First-principles data

Task: estimate the PBEsol ΔSCF on r²SCAN+rVV10 geometries result for an N atom (in C4H14N3Zr; bonded to 2 H and Zr; accepting an H bond from O) of the adsorbed product of the step O-Zr(NMe2)3* + NH3 → O-Zr(NH2)(NMe2)2* + HNMe2 (earlier: Zr(NMe2)4 binds at O-H and loses NMe2 as HNMe2) on silanol-terminated SiO₂ (α-cristobalite, (101) face) with 4.9 single ≡Si–OH sites per nm² (coverage 0.61 per nm²) (remark: not checked against measurements; the product may have lower forms).
Answer: nitrogen 1s core-electron binding energy shift (ΔCEBE) from N bonded to 3 H in gaseous NH₃ -2.16 eV